Calculated properties

Within PBE, YVO2Se2 (space group P-4m2) (at 6 GPa) is found to have a volume per atom of 18.0 Å3/atom.